Hf2CSi (No. 194) / PET-OMAD-S (machine-learned potential) / volume per atom 15.2 Å³ per atom
ScAsO3 (No. 160), keeping the YAsO3 lattice / HSE06 / computed electronic band gap 5.06 eV
MnPd2 (No. 12) / r²SCAN (remark: not the ground state) / softest optical mode frequency at q = 0 (negative if unstable) 97.07 cm^-1
Re2MoS5Te (No. 8) / HSE06+D3(BJ) (remark: doubtful) / computed electronic band gap 0.30 eV
Zn2GeSiSb3As (No. 1) / PBEsol / volume per atom 26.0 Å³ per atom
Ag2B2TeSe3 (No. 5) / HSE06 / mean Se–neighbor distance (2 nearest neighbors) 2.078 angstrom / mean Te–neighbor distance (2 nearest neighbors) 2.301 angstrom
4H-SnS2 (P63mc), +1% biaxial strain in the (0001) plane / PET-MAD-S 1.6+D3(BJ) (machine-learned potential) / volume per atom 23.2 Å³ per atom
Mg5SSeTe3 (R3m) / MACE-MPA-0 (machine-learned potential) / ΔHf -1.03 eV per atom